DFT results

| formula | symmetry | functional | remark | result |
|---|---|---|---|---|
| SrO(100)/Hf2N2S(01-11) interface | - | r2SCAN+rVV10 | - | work of separation 0.912 J/m²; shortest distance across 2.12 Å; interface dipole -2.17 eV |
| CaSnO3/PbTiO3 on NdGaO3(001) | - | a dielectric-dependent hybrid+SOC | this method failed a lab check: barrier for electrons | electron barrier from the first layer into the second -0.998 eV |
| NaBr(100)/MgSe(100) interface | - | r2SCAN+rVV10 | - | work of separation 0.232 J/m²; shortest distance across 3.06 Å; interface dipole -0.291 eV |
| GaSb(100)/RuP2(101) junction | - | r2SCAN+rVV10 with HSE06 band edges | - | valence offset (film less substrate) 0.812 eV; conduction offset (film less substrate) 0.381 eV |
| V2AlC(0001)/ZnSiN2(010) interface | - | r2SCAN+rVV10 | - | shortest distance across 1.91 Å; interface dipole 0.584 eV |
| V/InAlAs2(110) metal-semiconductor junction | - | r2SCAN with HSE06 band edges | this method failed a lab check: a barrier's change between two contacts on one III–V crystal; this method failed a lab check: a barrier's change between two nitrides or other such compounds on Si or Ge | electron barrier 0.339 eV; hole barrier 1.02 eV |
| Fm-3m KF(100) on R-3m SrCN2(01-12) | - | r2SCAN+rVV10 | - | work of separation 0.397 J/m²; shortest distance across 2.55 Å; interface dipole -1.28 eV |
| P42/mnm SnO2(100) on R-3m Ba3V2O8(01-12) | - | r2SCAN+rVV10 | - | work of separation 1.00 J/m²; shortest distance across 2.01 Å; interface dipole 1.51 eV |
| monoclinic Al2Si3C4O | No. 4 | DFT-HSE06 | - | calculated least direct gap 3.78 eV |
| eta-Mn3N2 | - | r2SCAN+rVV10 | - | magnetic moment 0.00 μB/atom |
| In(101)/SrIn2P2(0001) interface | - | r2SCAN+rVV10 | this method failed a lab check: work of separation | work of separation 1.28 J/m² |
| V/Ge(100) metal-semiconductor junction | - | r2SCAN with HSE06 band edges | - | electron barrier 0.573 eV; hole barrier 0.0800 eV |